Computed values

Compound, Symmetry, Case, Functional, Remark, Result
adsorbate-free Cu(111), -, "C atom (in C3H9Si; bonded to 3 H and Si; one of 3 alike) of the adsorbed product of the step SiMe3(NMe2) → SiMe3* + NMe2*, surface concentration Γ = 1.14 nm⁻²", PBEsol ΔSCF on r2SCAN+rVV10 geometries, not checked against measurements; the product may have lower forms, C 1s core-level shift vs. C bound to 3 H and Si in gas-phase DMATMS after adding the work function of the adsorbate-free surface -1.16 eV
hydroxylated α-Al2O3(0001) surface with 15.3 bridging OH groups per nm², -, "C atom (in C7H9Ru; bonded to 3 C and Ru) of the adsorbed product of the step O-H* + Ru(EtCp)2 → O-Ru(EtCp)* + EtCpH, surface concentration Γ = 0.73 nm⁻²", HSE06 ΔSCF on r2SCAN+rVV10 geometries, not checked against measurements; the product may have lower forms, core-level C 1s binding-energy shift (relative to C bonded to 3 C and Ru in gaseous Ru(EtCp)2) -1.03 eV
bare amorphous InGaZnO4, -, "C atom (in C2H6N; bonded to 3 H and N; one of 2 alike) of reacted ZrCp(NMe2)3 (split into C9H17N2Zr (on O and Zn) and C2H6N (on Ga)), coverage 0.86 per nm²", HSE06 ΔSCF on r2SCAN+rVV10 geometries, "not checked against measurements; one small patch, and a learned potential made the glass; other products may be lower", C 1s core-level shift relative to C bonded to 3 H and N in gas-phase ZrCp(NMe2)3 0.30 eV
amorphous SiO2 surface with OH at an areal density of 4.1 nm⁻², -, "C atom (in a molecule with no bond to the surface; bonded to 2 H, C and Ga; one of 3 alike) of intact adsorbed GaEt3, surface concentration Γ = 0.69 nm⁻²", r2SCAN ΔSCF on r2SCAN+rVV10 geometries, "not checked against measurements; one small patch, and a learned potential made the glass; the surface is metastable, as it has a lower form", "core-level C 1s binding-energy shift (relative to C bonded to 2 H, C and Ga in gaseous GaEt3) -1.29 eV; initial-state part of the C 1s shift (relative to C bonded to 2 H, C and Ga in gaseous GaEt3) -0.59 eV; final-state (screening) part of the C 1s shift (relative to C bonded to 2 H, C and Ga in gaseous GaEt3) -0.70 eV"
"Ru(0001)-p(2×2)-O (θ = 1/4, hcp sites)", -, "C atom (bonded to 3 H and C; one of 3 alike) of intact adsorbed tBuOH, surface concentration Γ = 0.99 nm⁻²", RPBE ΔSCF on r2SCAN+rVV10 geometries, not checked against measurements; the hole is probably overscreened in this small cell, "core-level C 1s binding-energy shift (relative to C bonded to 3 H and C in gaseous tBuOH, after adding the adsorbate-free surface's work function) -0.57 eV"
clean (110)-oriented RuAl surface, -, "C atom (bonded to 3 H and Zn; one of 2 alike) of intact adsorbed ZnMe2, surface concentration Γ = 1.00 nm⁻²", r2SCAN ΔSCF on r2SCAN+rVV10 geometries, "not checked against measurements; at best metastable, as a reacted form is lower", "core-level C 1s binding-energy shift (relative to C bonded to 3 H and Zn in gaseous ZnMe2, after adding the adsorbate-free surface's work function) -1.59 eV; initial-state part of the C 1s shift (relative to C bonded to 3 H and Zn in gaseous ZnMe2, after adding the adsorbate-free surface's work function) 1.18 eV; final-state (screening) part of the C 1s shift (relative to C bonded to 3 H and Zn in gaseous ZnMe2, after adding the adsorbate-free surface's work function) -2.77 eV"
bare Si(100) slab with p(2×2) dimer buckling, -, "C atom (bonded to 3 H and C; one of 3 alike) of intact adsorbed tBuNH2, surface concentration Γ = 0.85 nm⁻²", r2SCAN ΔSCF on r2SCAN+rVV10 geometries, not checked against measurements, core-level C 1s binding-energy shift (relative to C bonded to 3 H and C in gaseous tBuNH2) -0.08 eV; initial-state part of the C 1s shift (relative to C bonded to 3 H and C in gaseous tBuNH2) 1.57 eV; final-state (screening) part of the C 1s shift (relative to C bonded to 3 H and C in gaseous tBuNH2) -1.65 eV
bare Ge(100) slab with p(2×2) dimer buckling, -, "C atom (in C9H24HfN3; bonded to 3 H and C; C-C 1.52 Å) of the adsorbed product of the step Hf(NEtMe)4 → Hf(NEtMe)3* + NEtMe*, surface concentration Γ = 0.78 nm⁻²", r2SCAN ΔSCF on r2SCAN+rVV10 geometries, not checked against measurements; the product may have lower forms, carbon 1s core-electron binding energy shift (ΔCEBE) from the C site with 3 H and one C as bonded neighbours in an isolated TEMAH molecule 0.37 eV; initial-state part of the C 1s shift (relative to C bonded to 3 H and C in gaseous Hf(NEtMe)4) 1.85 eV; final-state (screening) part of the C 1s shift (relative to C bonded to 3 H and C in gaseous Hf(NEtMe)4) -1.48 eV
adsorbate-free W(110), -, "C atom (in C2H5; bonded to 2 H and C, and to 3 W of the surface) of reacted EtI (split into C2H5 (on W) and I (on W)), surface concentration Γ = 0.88 nm⁻²", PBEsol ΔSCF on r2SCAN+rVV10 geometries, not checked against measurements; other products may be lower, "core-level C 1s binding-energy shift (relative to C bonded to 2 H, C and I in gaseous EtI, after adding the adsorbate-free surface's work function) -1.68 eV"
SiO2 on polar 4H-SiC surfaces, -, C atom (bonded to 4 Si at 1.78 to 1.87 Å; 2.7 Å from the defect's centre; 1.6 Å into the 4H-SiC from the interface at the Si face (0001) of 4H-SiC) at interstitial H (charge -1; 0.6 Å into the amorphous SiO2 from the interface at the Si face (0001) of 4H-SiC) in a stack, HSE06 ΔSCF, atoms' shifts narrowly missed their lab check; one small model of the interface, C 1s core-level shift (CLS) referenced to the same atom in the defect-free cell 0.06 eV
bare (10-10) facet of hexagonal wurtzite ZnO, -, "C atom (in C2H6N; bonded to 3 H and N; one of 2 alike) of the adsorbed product of the step SiMe3(NMe2) → SiMe3* + NMe2*, surface concentration Γ = 0.75 nm⁻²", r2SCAN ΔSCF on r2SCAN+rVV10 geometries, not checked against measurements; the product may have lower forms, "C 1s core-level shift relative to C bonded to 3 H and one N in gas-phase SiMe3(NMe2) -1.13 eV; initial-state component of the C 1s chemical shift with respect to C with one N and 3 H neighbours in N,N-dimethyltrimethylsilylamine vapour 0.19 eV; final-state (relaxation) part of the C 1s binding-energy shift vs C bound to 3 H and one N in gaseous (dimethylamino)trimethylsilane -1.32 eV"
"AlN(0001) with three NH2 and one NH3 per four outermost Al atoms, one on each", -, "C atom (in C5HF6O2, which has no bond to the surface; bonded to H and 2 C) of reacted hexafluoroacetylacetone (enol) (split into C5HF6O2 (with no bond to the surface) and H (on N)), surface concentration Γ = 1.00 nm⁻²", r2SCAN ΔSCF on r2SCAN+rVV10 geometries, not checked against measurements; the slab has an unscreened polarization field; other products may be lower, C 1s core-electron binding energy shift (ΔCEBE) relative to C bonded to H and 2 C in the free Hhfac molecule -3.67 eV; initial-state part of the C 1s shift (relative to C bonded to H and 2 C in gaseous Hhfac) -2.55 eV; final-state (screening) part of the C 1s shift (relative to C bonded to H and 2 C in gaseous Hhfac) -1.12 eV
hydroxylated monoclinic ZrO2 (-111) facet with 4.5 μ-OH groups per nm², -, "C atom (in C5HF6O2; bonded to 3 F and C; one of 2 alike) of reacted hexafluoroacetylacetone (enol) (split into C5HF6O2 (on Zr) and H (on O)), surface concentration Γ = 0.75 nm⁻²", HSE06 ΔSCF on r2SCAN+rVV10 geometries, not checked against measurements; other products may be lower, "chemical shift of the carbon 1s binding energy relative to carbon bound to 3 F and C in Hhfac vapour, with its heavy neighbours 1.32, 1.34, 1.35 and 1.54 Å away -1.29 eV"
bare Mo(110), -, "C atom (bonded to H, O and 2 C) of intact adsorbed iPrOH, coverage 0.89 per nm²", RPBE ΔSCF on r2SCAN+rVV10 geometries, not checked against measurements, "core-level C 1s binding-energy shift (relative to C bonded to H, O and 2 C in gaseous iPrOH, after adding the adsorbate-free surface's work function) -1.01 eV"
"bare NiSi(010), in the setting Pnma, whose b is the shortest axis", -, "C atom (in CO; bonded to O, and to Ni of the surface) of reacted Mo(CO)6 (split into C5MoO5 (on Ni and Si) and CO (on Ni)), coverage 0.89 per nm²", RPBE ΔSCF on r2SCAN+rVV10 geometries, "not checked against measurements; the thin slab distorts; the surface is metastable, as it has a lower form; other products may be lower", "chemical shift ΔE_b of the C 1s photoelectron line after adding the work function of the surface without adsorbates, taking C attached to O and Mo in gas-phase Mo hexacarbonyl as zero -2.42 eV"
bare Ir(111), -, "C atom (in C4CrO4; bonded to O and Cr; one of 3 alike) of reacted Cr(CO)6 (split into C4CrO4 (on Ir) and 2 × CO (on Ir)), coverage 0.98 per nm²", r2SCAN ΔSCF on r2SCAN+rVV10 geometries, not checked against measurements; other products may be lower, "carbon 1s binding energy plus the work function of the adsorbate-free surface, relative to the 1s binding energy of carbon bonded to oxygen and chromium in Cr(CO)6 vapor -2.69 eV; initial-state part of the C 1s shift (relative to C bonded to O and Cr in gaseous Cr(CO)6, after adding the adsorbate-free surface's work function) -0.04 eV; final-state (screening) part of the C 1s shift (relative to C bonded to O and Cr in gaseous Cr(CO)6, after adding the adsorbate-free surface's work function) -2.65 eV"
"HfO2(-111) (monoclinic, clean surface)", -, "C atom (in C9H24HfN3; bonded to 3 H and N; C-N 1.46 Å) of the adsorbed product of the step Hf(NEtMe)4 → Hf(NEtMe)3* + NEtMe*, surface concentration Γ = 0.76 nm⁻²", HSE06 ΔSCF on r2SCAN+rVV10 geometries, not checked against measurements; the product may have lower forms, C 1s BE shift with respect to C attached to 3 H and one N in gas-phase tetrakis(ethylmethylamino)hafnium -0.30 eV
adsorbate-free Rh(111), -, "C atom (in CH3; bonded to 3 H, and to 3 Rh of the surface) of reacted AlMe2(OiPr) (split into C4H10AlO (on Rh) and CH3 (on Rh)), surface concentration Γ = 1.01 nm⁻²", r2SCAN ΔSCF on r2SCAN+rVV10 geometries, not checked against measurements; other products may be lower, "C 1s CLS (reference: C bonded to 3 H and Al in gas-phase Al(CH3)2(OiPr), work function φ of the adsorbate-free surface added) -0.40 eV; initial-state part of the C 1s shift (relative to C bonded to 3 H and Al in gaseous AlMe2(OiPr), after adding the adsorbate-free surface's work function) 2.97 eV; final-state (screening) part of the C 1s shift (relative to C bonded to 3 H and Al in gaseous AlMe2(OiPr), after adding the adsorbate-free surface's work function) -3.37 eV"
"TiN(111), with a full layer of O in the places of the next N, and H on one O in three", -, "C atom (bonded to 2 H, C and Ga; one of 3 alike) of intact adsorbed GaEt3, coverage 1.08 per nm²", RPBE ΔSCF on r2SCAN+rVV10 geometries, not checked against measurements; an idealized termination; the hole is probably overscreened in this small cell, "core-level C 1s binding-energy shift (relative to C bonded to 2 H, C and Ga in gaseous GaEt3, after adding the adsorbate-free surface's work function) -1.93 eV"
cubic C, Fd-3m, "Ti substitutional (TiC), charge 0, atom: C with 4 C at 1.53 to 1.58 Å and 1 Ti at 2.54 Å, 2.5 Å from the defect", r2SCAN ΔSCF, such values missed their lab check, "ΔE_B(C 1s) relative to the perfect crystal 0.49 eV; initial-state component of the carbon 1s XPS chemical shift, referenced to the defect-free host 0.62 eV; core-hole screening component of the carbon 1s XPS chemical shift vs. the defect-free crystal -0.13 eV"
bare NiAl(110), -, "C atom (bonded to 3 H and C; one of 3 alike) of intact adsorbed AlEt3, coverage 1.08 per nm²", PBEsol ΔSCF on r2SCAN+rVV10 geometries, "not checked against measurements; the hole is probably overscreened in this small cell; a charge-transfer final state, so the main line may lie higher", "core-level C 1s binding-energy shift (relative to C bonded to 3 H and C in gaseous AlEt3, after adding the adsorbate-free surface's work function) -1.06 eV"